Computed values

Crystal & Method & Remark & Result \\
\hline
fcc Ag(111)/cubic GaAs(111)B interface, lattice match 3 & r2SCAN+rVV10 & this method failed a lab check: work of separation & work of separation 1.27 J/m² \\
C2/c MgGeO3(110) on R-3m SnSb2Te4(0001) & r2SCAN+rVV10 & - & work of separation 0.302 J/m²; shortest distance across 3.07 Å; interface dipole 0.258 eV \\
rhombohedral AlF$_3$(10$\bar{1}$1)/tetragonal TeO$_2$(101) interface, lattice match 2 & r2SCAN+rVV10 & - & work of separation 0.936 J/m²; shortest distance across 1.82 Å; interface dipole 3.48 eV \\
In(101) on ZnO(11−20) (wurtzite structure) & r2SCAN+rVV10 & this method failed a lab check: a work of adhesion's change between two substrates & work of separation 0.950 J/m²; work of adhesion (at most twice the metal's surface energy) 0.948 J/m²; contact angle 33.3 degrees \\